Simulation summary

Calculations on GaGe$_{2}$SbTe$_{6}$ in R3 with r2SCAN+rVV10 yield an energy above competing phases of 29 meV/atom.